Simulation summary

We ran transition-state theory on optB88-vdW//r2SCAN+rVV10 on tetrakis(dimethylamido)hafnium adsorbed on amine-functionalized monoclinic HfO2(001) bearing 3.8 bridging NH2 and 3.8 bridging OH groups per square nanometer (1.06 nm² cell) (remark: not checked against measurements; crowded by its periodic images; the slab has a lower form) and found that its Arrhenius activation energy of molecular desorption (250 °C) is 1.23 eV, its log10 of the rate constant of molecular desorption in s⁻¹ (150 °C) is 9.2 and its log10 of the rate constant of molecular desorption in s⁻¹ (250 °C) is 12.1.